Computed values

Compound & Space group & Method & Highest LO frequency of the IR-active modes [cm⁻¹] \\
\hline
Ca2Co3O8 (calcium cobalt oxide) & P-1 & r2SCAN+U and HSE06 & 745 \\